Q: What does PBEsol give for O at the Σ3 (111)[1-10] symmetric tilt grain boundary in bcc Mo (one solute atom per 0.69 nm²) (remark: the same calculation in r2SCAN missed its lab check)?
A: The lowest segregation energy, referenced to an interstitial site in bulk Mo (negative values favour segregation) is -2.56 eV.